| Crystal | Symmetry | Functional | Result | measured |
|---|---|---|---|---|
| chalcopyrite silver indium sulfide | - | DFT-PBEsol | isotropic shear modulus μ (Hill approximation) 16.28 GPa; polycrystalline Young's modulus (Hill) 44.97 GPa; elastic constant C<sub>11</sub> 75.53 GPa; elastic constant C<sub>12</sub> 57.24 GPa; elastic constant C<sub>13</sub> 56.80 GPa | - |
| LaVBN | P4/nmm, no. 129 | PET-OMat-S (machine-learned potential) | isotropic shear modulus μ (Hill approximation) 72.20 GPa; polycrystalline Young's modulus (Hill) 183.7 GPa; elastic constant C<sub>11</sub> 219.8 GPa; elastic constant C<sub>12</sub> 151.6 GPa; elastic constant C<sub>13</sub> 48.48 GPa; elastic constant C<sub>33</sub> 276.0 GPa | - |
| zinc-blende ZnS | F-43m, no. 216 | PET-OMAD-S (machine-learned potential) | isotropic shear modulus μ (Hill approximation) 33.33 GPa; polycrystalline Young's modulus (Hill) 87.21 GPa; elastic constant C<sub>11</sub> 102.4 GPa; elastic constant C<sub>12</sub> 62.42 GPa; elastic constant C<sub>44</sub> 46.96 GPa; VRH Poisson's ratio 0.308 | shear modulus 31.5 GPa (sphalerite, 298 K), Young's modulus 73.8 GPa (multispectral grade, hot isostatically pressed), C11 104.62 GPa (β, single crystal), C12 65.3 GPa (zincblende, 300 K), C44 44.8 GPa (zincblende), Poisson's ratio 0.31 (cubic, polycrystal, 293 K) |
| YScIn<sub>2</sub>N<sub>4</sub> | P4mm, no. 99 | DFT-PBEsol | isotropic shear modulus μ (Hill approximation) 109.5 GPa; polycrystalline Young's modulus (Hill) 272.7 GPa; elastic constant C<sub>11</sub> 329.4 GPa; elastic constant C<sub>12</sub> 73.83 GPa; elastic constant C<sub>13</sub> 126.4 GPa | - |